Calculated properties

Task: estimate the DFT-r2SCAN result for interstitial K at the Frank partial of vacancy type in Si (Fd-3m, #227) (Burgers vector 1/3⟨111⟩, line along ⟨110⟩, fault plane (111), core structure: 5/7 ring, with every atom fourfold, one defect per 15.4 Å of line) (remark: this method missed its lab check).
Answer: defect–dislocation interaction energy, attraction counted as positive, Fermi energy 0.15 eV above the valence band edge 4.31 eV and defect–dislocation interaction energy, attraction counted as positive, Fermi energy 0.54 eV above the valence band edge 4.31 eV

Task: estimate the DFT-r2SCAN result for Mn substituting for In at the P core of the full 60° dislocation in InP (F-43m, #216) (Burgers vector 1/2⟨110⟩, line along ⟨110⟩, glide plane (111), core structure: glide set, with a 5/7 ring and a single period, one defect per 16.7 Å of line) (remark: this method missed its lab check in Si; the core shifts or is rebuilt, so it depends on the defects' spacing; includes the potential of a charged line, which depends on the cell).
Answer: defect–dislocation interaction energy, attraction counted as positive, Fermi energy 0.53 eV above the valence band edge 0.59 eV and defect–dislocation interaction energy, attraction counted as positive, Fermi energy 0.89 eV above the valence band edge 0.19 eV

Task: estimate the HSE06 on r²SCAN geometries result for Mn on Ga's site at the Ga core of the Frank partial of vacancy type in GaAs (F-43m) (Burgers vector 1/3⟨111⟩, line along ⟨110⟩, fault plane (111), lowest core structure found, one defect per 16.0 Å of line) (remark: the same calculation in r2SCAN missed its lab check in Si; includes the potential of a charged line, which depends on the cell).
Answer: defect–dislocation interaction energy, attraction counted as positive, Fermi energy 0.1 eV above the valence band edge 0.99 eV and defect–dislocation interaction energy, attraction counted as positive, Fermi energy 1.22 eV above the valence band edge 0.61 eV

Q: What does DFT-r2SCAN give for Cr_Si at an a-type edge threading dislocation in SiC (P63mc, #186) (4H, Burgers vector b = 1/3⟨11-20⟩, dislocation line ∥ [0001], (1-100) glide plane, most stable core found, one defect every 10.1 Å along the dislocation) (remark: this method missed its lab check in Si; may not be converged with the cell's size; a better reconstructed core would probably bind less)?
A: The dislocation binding energy with the Fermi level at the middle of the band gap, positive if attractive, defect charge 0 in the bulk and -1 at the dislocation core is 2.27 eV, the segregation energy to the dislocation for charge state 0, sign chosen so that positive means attraction is 2.10 eV and the segregation energy to the dislocation for charge state -1, sign chosen so that positive means attraction is 3.15 eV.

Task: estimate the dielectric-dependent r²SCAN hybrid on r²SCAN geometries result for Se_N at an a-type edge threading dislocation in GaN (P63mc, #186) (Burgers vector 1/3⟨11-20⟩, line along [0001], glide plane (1-100), core structure: 5/7 ring, one defect per 10.4 Å of line) (remark: the same calculation in r2SCAN missed its lab check in Si).
Answer: segregation energy to the dislocation for charge state +1, sign chosen so that positive means attraction 2.36 eV

Task: estimate the DFT-r2SCAN result for Hg_Zn at an a-type edge threading dislocation in ZnO (P63mc, #186) (Burgers vector 1/3⟨11-20⟩, line along [0001], glide plane (1-100), core structure: 8 ring, one defect per 10.4 Å of line) (remark: this method missed its lab check in Si).
Answer: defect–dislocation interaction energy, attraction counted as positive, Fermi energy 0.18 eV above the valence band edge 0.93 eV and defect–dislocation interaction energy, attraction counted as positive, Fermi energy 1.19 eV above the valence band edge 0.93 eV

Q: What does RPBE on PBEsol geometries give for Nb-site In impurity at the screw dislocation (b = 1/2⟨111⟩) in Nb (Im-3m, #229) (Burgers vector b = 1/2⟨111⟩, ξ = ⟨111⟩, linear defect density of 1 per 8.5 Å) (remark: the same calculation in r2SCAN missed its lab check in other metals; only the best place tried, as it's hardly bound or is repelled)?
A: The E_b to the dislocation, positive if attractive is -0.07 eV.

Task: estimate the dielectric-dependent r²SCAN hybrid on r²SCAN geometries result for S substituting for Sb at the Ga core of a 30° Shockley partial in GaSb (F-43m, #216) (Burgers vector 1/6⟨112⟩, line along ⟨110⟩, glide plane (111), core structure: glide set, with its core atoms paired along the line, one defect per 17.3 Å of line) (remark: the same calculation in r2SCAN missed its lab check in Si; includes the potential of a charged line, which depends on the cell; an electronic state is unsure).
Answer: segregation energy to the dislocation for charge state +1, sign chosen so that positive means attraction 0.49 eV

Q: What does DFT-r2SCAN give for Ni_Al at an a-type edge threading dislocation in AlN (P63mc, #186) (Burgers vector 1/3⟨11-20⟩, line along [0001], glide plane (1-100), core structure: 4 ring, one defect per 10.0 Å of line) (remark: this method missed its lab check in Si; the clean core has a lower form, which was corrected for; the core shifts or is rebuilt, so it depends on the defects' spacing)?
A: The defect–dislocation interaction energy, attraction counted as positive, Fermi energy 0.56 eV above the valence band edge is 1.43 eV and the defect–dislocation interaction energy, attraction counted as positive, Fermi energy 3.09 eV above the valence band edge is 1.61 eV.

Q: What does dielectric-dependent r²SCAN hybrid on r²SCAN geometries give for Cu_Ge at the perfect screw dislocation in Ge (Fd-3m, #227) (Burgers vector 1/2⟨110⟩, line along ⟨110⟩, core structure: glide set, reconstructed with a double period, one defect per 16.1 Å of line) (remark: the same calculation in r2SCAN missed its lab check in Si; an electronic state is unsure)?
A: The binding energy to the dislocation, positive if they attract, Fermi level 48% of the way up the gap, charge -1 at the core and -2 in the bulk is 1.12 eV.

Q: What does DFT-r2SCAN give for Au_B at the B core of the 30° Shockley partial dislocation in BAs (F-43m, #216) (Burgers vector 1/6⟨112⟩, line along ⟨110⟩, glide plane (111), core structure: glide set, with its core atoms paired along the line, one defect per 13.5 Å of line) (remark: this method missed its lab check in Si)?
A: The segregation energy to the dislocation for charge state +1, sign chosen so that positive means attraction is 1.98 eV and the segregation energy to the dislocation for charge state 0, sign chosen so that positive means attraction is 1.99 eV.

Task: estimate the r²SCAN on PBEsol geometries result for Co_Pt at the 60° 1/2⟨110⟩ dislocation in Pt (Fm-3m, #225) (slip vector 1/2⟨110⟩ on (111), line sense along ⟨110⟩, one defect per 8.3 Å of dislocation length) (remark: this method missed its lab check in other metals; relaxed with another moment than this method's).
Answer: E_b to the dislocation, positive if attractive 0.02 eV

Task: estimate the RPBE on PBEsol geometries result for substitutional Ru on the Ti site at a prismatic ⟨a⟩ edge dislocation in Ti (P63/mmc, #194) (Burgers vector b = 1/3⟨11-20⟩, dislocation line ∥ [0001], glide plane (1-100), defect spacing along the line 9.2 Å) (remark: the same calculation in r2SCAN missed its lab check in other metals).
Answer: E_b to the dislocation, positive if attractive 0.96 eV

Q: What does RPBE on PBEsol geometries give for O interstitial at the 60° 1/2⟨110⟩ dislocation in Al (Fm-3m, #225) (slip vector 1/2⟨110⟩ on (111), line sense along ⟨110⟩, one defect per 8.5 Å of dislocation length) (remark: the same calculation in r2SCAN missed its lab check)?
A: The E_b to the dislocation, positive if attractive is 0.15 eV.

Task: estimate the RPBE on PBEsol geometries result for yttrium replacing molybdenum at the 71-degree mixed (1/2)⟨111⟩ dislocation in Mo (Im-3m, #229) (slip vector 1/2⟨111⟩ on (110), line sense along ⟨111⟩, one defect per 8.1 Å of dislocation length) (remark: the same calculation in r2SCAN missed its lab check in other metals; a better site may be missing).
Answer: E_b to the dislocation, positive if attractive 1.48 eV

Q: What does DFT-r2SCAN give for H on an interstitial site at the 90° Lomer dislocation in C (Fd-3m, #227) (Burgers vector 1/2⟨110⟩, line along ⟨110⟩, glide plane (001), core structure: 5/7 ring, one defect per 10.1 Å of line) (remark: this method missed its lab check in Si; the crystal between the cell's cores is strongly sheared)?
A: The segregation energy to the dislocation for charge state 0, sign chosen so that positive means attraction is 3.95 eV, the segregation energy to the dislocation for charge state +1, sign chosen so that positive means attraction is 3.22 eV and the segregation energy to the dislocation for charge state -1, sign chosen so that positive means attraction is 4.84 eV.